Computed values

Q: What does EV93 give for MnBr2 (C2/m)?
A: The magnetization M is 0.00 μ_B/atom.

Task: estimate the HSE result for Ir3RhCo6 (P3m1) (remark: doubtful: the cell isn't fully relaxed).
Answer: magnetization M 1.46 μ_B/atom